DFT results

| compound | space group | theory | remark | avg. NN distance at the Ru site (12 neighbors) [Å] |
|---|---|---|---|---|
| Cu4AgRu3 | P2/m | PBEsol | - | 2.646 |
| Ru3Ni7 | C2/m | r²SCAN | - | 2.553 |
| RuMn5Pt6 | C2/m | PBEsol | not the ground state | 2.712 |
| RuMo5 | C2/m | r²SCAN | - | 2.744 |
| Ru2Fe | P2_1/m | PBEsol | - | 2.606 |
| Pt3Ru5 | C2/m | PBEsol | - | 2.699 |
| RuPd5 | C2/m | r²SCAN | - | 2.743 |
| Cu2Ru2Co3 | C2/m | PBEsol | - | 2.553 |
| AgCo4Ru3 | Cm | PBEsol | - | 2.633 |
| GaPd8Ru2 | C2/m | PBEsol | - | 2.704 |